First-principles data

WC run on CdI2-type I2Mn, two-dimensional structure, 2-layer (remark: not the ground state) finished: maximum site-projected spin moment = 4.479 Bohr magnetons
HSEsol run on F4FeMg(100) surface in Cmmm, 6.7 Å thick layer finished: maximum site-projected spin moment = 3.409 Bohr magnetons